{"formula": "tetragonal (P42/nmc) ZrO2 with Sc on 12.5% of the cation sites and compensating vacancies on 3.12% of the O sites", "case": "stress-free, one quasi-random Zr28Sc4O62 cell", "xc": "r2SCAN+rVV10", "remark": "not checked against measurements", "computed band gap (counting any defect levels) [eV]": 4.44}
{"formula": "BH2OC(CH3)(CHC(CH3)(O))* → BHOC(CH3)(CHC(CH3)(O))* + H* on Mo(321)", "xc": "harmonic transition-state theory on r2SCAN+rVV10//rev-vdW-DF2", "remark": "the same calculation in rev-vdW-DF2 missed its lab check on barriers", "log10 of the forward rate constant in s⁻¹ (200 °C)": 11.4, "log10 of the forward rate constant in s⁻¹ (300 °C)": 11.7, "log10 of the forward rate constant in s⁻¹ (400 °C)": 12.0, "log10 of the backward rate constant in s⁻¹ (300 °C, per site at unit coverages)": 5.2, "log10 of the reaction probability per collision from the gas (300 °C)": 0.0}
{"formula": "α-GeSe", "sg": "No. 62", "case": "Br substituting for Se, chemical potentials referenced to the elemental phases", "xc": "r2SCAN+rVV10 with HSE06 band edges", "remark": "not checked against measurements", "formation energy with Fermi level in mid gap [eV]": 0.38, "most stable charge with Fermi level in mid gap [e]": 1}
{"formula": "wurtzite-structure GaN with 16.7% of its cation sites occupied by La", "case": "(0001) film, in-plane biaxial strain +1%, a single quasi-random Ga40La8N48 configuration", "xc": "r2SCAN+rVV10", "remark": "not checked against measurements", "electromechanical coupling kt² [%]": 2.9}
{"formula": "the gas-phase reaction CoCp(CO)2 + Si(NH2)4 → Co(NHSi(NH2)3)(CO)2 + CpH", "case": "second reactant: a molecular model of an amino group; surface modeled: silicon nitride", "xc": "ωB97X-D3(BJ)", "remark": "the new group bends back onto the metal, which a surface may not allow; a ground state's spin is unsure", "reaction entropy at 298 K and 1 bar [J/(mol K)]": 37.6, "zero-point contribution to the reaction enthalpy [kJ/mol]": -9.6}
{"formula": "an extra La atom in fluorosilicate glass (SiOF) with 7% F", "case": "charge +3, Fermi level at mid-gap, mean over cells' lowest sites", "xc": "r2SCAN+rVV10 on r2SCAN geometries", "remark": "not checked against measurements; the glass is a bond-switching model", "solution energy (against bulk La) [eV]": 0.03, "solution energy (against a free La atom) [eV]": -4.18}
{"formula": "a-InGaZnO (In:Ga:Zn = 2:1:1)", "case": "O atom (bonded to 2 In and 1 Ga; 3.15 Å from the defect) at an O vacancy holding one H (charge -1; as H on metal; the missing O was bonded to 3 In and 1 Zn; nearest metals Zn at 1.9 Å, In at 2.2 Å, In at 2.2 Å, In at 2.8 Å and Zn at 3.5 Å)", "xc": "r2SCAN", "remark": "not checked against measurements; a learned potential made the glass; it may ionize in a larger cell; metals trap two of the electrons, and in HSE06 such forms are almost never as stable as charge +1; without the cell's charged background, about 0.2 eV higher per unit of positive charge; with the core hole its sign may differ", "initial-state O 1s binding-energy shift (relative to its element's mean in the defect-free film) [eV]": -0.16, "initial-state O 1s binding-energy shift (relative to the same atom without the defect) [eV]": 0.04}
{"formula": "β-Si3N4", "sg": "P63/m", "case": "interstitial N, net spin 1 μB at charge 0 and 0 μB at charge -1, in a metastable form at charge 0", "xc": "DD-r2SCAN", "mass-weighted displacement ΔQ between the charge states (0/-1) [amu^½ Å]": 2.27, "largest displacement of an atom between the charge states (0/-1) [Å]": 0.33}